Computed values

Within HISS + one-dimensional multiphonon theory with HSE06 coupling, nitrogen replacing oxygen in ferroelectric orthorhombic hafnium dioxide (on O bonded to 3 Hf at 2.10 Å on average, magnetization 0 μB per cell at charge +3 and 1 μB per cell at charge +2) (remark: it has rearranged away from the named sites; a lower electronic state was found; the carrier changes its orbital on the way; one vibration describes it poorly; from an extrapolated curve; near or past the s-wave limit, so it only shows fast capture; such values missed their lab check badly, and real capture can be far faster) is found to have a direct nonradiative multiphonon electron capture cross section at room temperature, initial charge state +3 of 5.9e-13 cm².